Calculated properties

Compound & System & Functional & Remark & Result \\
\hline
isolated neutral Tc–Os atom pair & lowest electronic state found, relative to the separate atoms & scalar-relativistic CCSD(T) & not checked against measurements; lacks spin-orbit coupling, which matters here & interaction energy (1.2 Å apart) 82.73 eV; interaction energy (1.3 Å apart) 47.30 eV; interaction energy (1.4 Å apart) 26.02 eV; interaction energy (1.5 Å apart) 13.13 eV; interaction energy (1.6 Å apart) 5.505 eV \\
isolated neutral Li–Au atom pair & lowest electronic state found, relative to the separate atoms & scalar-relativistic MP2 & not checked against measurements & interaction energy (0.125 Å apart) 9757.4 eV; interaction energy (0.15 Å apart) 6924.8 eV; interaction energy (0.2 Å apart) 3827.8 eV; interaction energy (0.25 Å apart) 2346.8 eV; interaction energy (0.3 Å apart) 1545.8 eV; interaction energy (0.35 Å apart) 1059.5 eV \\
isolated neutral H–B atom pair & lowest electronic state found, relative to the separate atoms & scalar-relativistic r2SCAN & not checked against measurements & interaction energy (0.05 Å apart) 1125.6 eV; interaction energy (0.07 Å apart) 733.3 eV; interaction energy (0.1 Å apart) 452.8 eV; interaction energy (0.125 Å apart) 329.9 eV; interaction energy (0.15 Å apart) 252.6 eV; interaction energy (0.2 Å apart) 162.7 eV \\
an isolated pair of neutral Si and Cd atoms & lowest electronic state found, relative to the separate atoms & scalar-relativistic CCSD(T) & not checked against measurements & interaction energy (0.2 Å apart) 11879.9 eV; interaction energy (0.25 Å apart) 7305.8 eV; interaction energy (0.3 Å apart) 4847.5 eV; interaction energy (0.35 Å apart) 3377.2 eV; interaction energy (0.4 Å apart) 2379.4 eV; interaction energy (0.45 Å apart) 1705.6 eV \\
isolated neutral B–La atom pair & lowest electronic state found, relative to the separate atoms & scalar-relativistic PBE0 & not checked against measurements & interaction energy (1.6 Å apart) 0.748 eV; interaction energy (1.8 Å apart) -1.734 eV; interaction energy (2 Å apart) -2.554 eV \\
isolated neutral C–Na atom pair & lowest electronic state found, relative to the separate atoms & scalar-relativistic LDA & not checked against measurements & interaction energy (0.3 Å apart) 735.1 eV; interaction energy (0.35 Å apart) 520.4 eV; interaction energy (0.4 Å apart) 372.3 eV; interaction energy (0.45 Å apart) 269.1 eV; interaction energy (0.5 Å apart) 196.9 eV; interaction energy (0.6 Å apart) 109.4 eV \\
isolated neutral Br–Tl atom pair & lowest electronic state found, relative to the separate atoms & scalar-relativistic ωB97M-V & not checked against measurements; lacks spin-orbit coupling, which matters here & interaction energy (1.1 Å apart) 155.9 eV; interaction energy (1.2 Å apart) 100.7 eV; interaction energy (1.3 Å apart) 65.70 eV; interaction energy (1.4 Å apart) 42.88 eV; interaction energy (1.5 Å apart) 27.65 eV; interaction energy (1.6 Å apart) 17.33 eV \\
isolated neutral Ca–Cu atom pair & lowest electronic state found, relative to the separate atoms & scalar-relativistic LDA & not checked against measurements & interaction energy (1.1 Å apart) 44.05 eV; interaction energy (1.2 Å apart) 27.23 eV; interaction energy (1.3 Å apart) 16.64 eV; interaction energy (1.4 Å apart) 10.08 eV; interaction energy (1.5 Å apart) 5.976 eV; interaction energy (1.6 Å apart) 3.283 eV \\
an isolated pair of neutral Be and As atoms & lowest electronic state found, relative to the separate atoms & scalar-relativistic MP2 & not checked against measurements & interaction energy (1.4 Å apart) 5.220 eV; interaction energy (1.5 Å apart) 2.729 eV; interaction energy (1.6 Å apart) 1.096 eV; interaction energy (1.8 Å apart) -0.365 eV; interaction energy (2 Å apart) -0.945 eV \\
isolated neutral S–Cl atom pair & lowest electronic state found, relative to the separate atoms & scalar-relativistic MP2 & not checked against measurements & interaction energy (0.15 Å apart) 9747.5 eV; interaction energy (0.2 Å apart) 5606.1 eV; interaction energy (0.25 Å apart) 3532.7 eV; interaction energy (0.3 Å apart) 2414.1 eV; interaction energy (0.35 Å apart) 1752.3 eV; interaction energy (0.4 Å apart) 1247.4 eV \\
isolated neutral Y–Sn atom pair & lowest electronic state found, relative to the separate atoms & scalar-relativistic r2SCAN & not checked against measurements & interaction energy (0.3 Å apart) 11408.3 eV; interaction energy (0.35 Å apart) 7835.5 eV; interaction energy (0.4 Å apart) 5417.9 eV; interaction energy (0.45 Å apart) 3844.9 eV; interaction energy (0.5 Å apart) 2826.4 eV; interaction energy (0.6 Å apart) 1635.1 eV \\
isolated neutral Cr–Ru atom pair & lowest electronic state found, relative to the separate atoms & scalar-relativistic r2SCAN & not checked against measurements & interaction energy (0.6 Å apart) 971.7 eV; interaction energy (0.7 Å apart) 530.0 eV; interaction energy (0.8 Å apart) 294.6 eV; interaction energy (0.9 Å apart) 169.3 eV; interaction energy (1 Å apart) 99.09 eV; interaction energy (1.1 Å apart) 57.60 eV \\
isolated neutral Kr–Lu atom pair & lowest electronic state found, relative to the separate atoms & scalar-relativistic r2SCAN & not checked against measurements & interaction energy (0.8 Å apart) 530.3 eV; interaction energy (0.9 Å apart) 331.9 eV; interaction energy (1 Å apart) 212.9 eV; interaction energy (1.1 Å apart) 140.1 eV; interaction energy (1.2 Å apart) 93.96 eV; interaction energy (1.3 Å apart) 64.00 eV \\
isolated neutral He–Ti atom pair & lowest electronic state found, relative to the separate atoms & scalar-relativistic Hartree-Fock & not checked against measurements & interaction energy (0.6 Å apart) 78.33 eV; interaction energy (0.7 Å apart) 50.47 eV; interaction energy (0.8 Å apart) 33.91 eV; interaction energy (0.9 Å apart) 23.02 eV; interaction energy (1 Å apart) 15.55 eV; interaction energy (1.1 Å apart) 10.46 eV \\
isolated neutral Al–P atom pair & lowest electronic state found, relative to the separate atoms & scalar-relativistic LDA & not checked against measurements & interaction energy (0.4 Å apart) 945.1 eV; interaction energy (0.45 Å apart) 729.3 eV; interaction energy (0.5 Å apart) 544.1 eV; interaction energy (0.6 Å apart) 305.0 eV; interaction energy (0.7 Å apart) 180.6 eV; interaction energy (0.8 Å apart) 112.9 eV \\
isolated neutral B–In atom pair & lowest electronic state found, relative to the separate atoms & scalar-relativistic CCSD(T) & not checked against measurements & interaction energy (0.9 Å apart) 69.22 eV; interaction energy (1 Å apart) 44.79 eV; interaction energy (1.1 Å apart) 29.55 eV; interaction energy (1.2 Å apart) 19.55 eV; interaction energy (1.3 Å apart) 12.70 eV; interaction energy (1.4 Å apart) 7.988 eV \\